Ta2WSi2 [P4/mbm] / DFT-PBEsol / B0: 239 GPa
InN6Sc2Y3 [#10], C_N defect (next to 2 Sc and 4 Y), 1 in every 12 substituted / DFT-r2SCAN / unit-cell parameter a: 4.769 Å / lattice constant b: 4.736 Å / c lattice constant: 7.552 Å / lattice volume change on a per-atom basis: 0.995 %
CdCl6MnNa2 [#146] / DFT-r2SCAN / unit-cell parameter a: 6.757 Å / c lattice constant: 17.85 Å
MgZn7O8 [C2], neutral Zn vacancy (site 4 of 4), 32-atom cell / rev-vdW-DF2 (remark: doubtful: the moment doesn't fit the electron count, so bands are partly filled on this k-mesh) / theoretical largest spacing between adjacent energy levels near the Fermi level: 1.238 eV / theoretical E_gap (HOMO-LUMO): 0.000 eV
H3LiNi [#221], N_H defect, 1 in every 24 substituted / DFT (LDA) (remark: doubtful: it includes the strain energy of another functional's geometry) / ΔE_sub: 1.9 eV
As4CdCs2P2Zn7 [#42] / WC (remark: doubtful: it includes the strain energy of another functional's geometry) / mixing energy relative to CsZn4PAs2 and CsCd4PAs2 in the P4/mmm structure: 10.04 meV per atom
Cd4LaLi [#51] / DFT-r2SCAN / ρ_calc: 7.129 g cm⁻³ / mean nearest-neighbour distance: 2.825 Å / unit-cell parameter a: 8.444 Å / lattice constant b: 4.290 Å / c lattice constant: 7.658 Å / Li–neighbour distance averaged over the 9 closest atoms: 2.832 Å
AuIn3Zr4 [#123], neutral Au_In defect (site 1 of 2), 32-atom simulation cell, with respect to the elemental phases / DFT (LDA) (remark: doubtful: it includes the strain energy of another functional's geometry) / defect formation enthalpy ΔHf: 0.0 eV